According to DFT-r2SCAN, NbCo2Ni (P4/mmm, #123) has a density of 9.418 g/cm³, a mean distance to the nearest neighbour of 2.548 Å, a lattice constant a of 3.662 Å, a lattice constant c of 3.543 Å and a mean distance from the Nb site to its 12 nearest neighbours of 2.562 Å.

At the PET-OMat-S (machine-learned potential) level, cesium hexafluoroosmate(V) (R-3, #148) (ε_[1-100] = -1.5%, uniaxial) shows a volume of 19 Å³ per atom.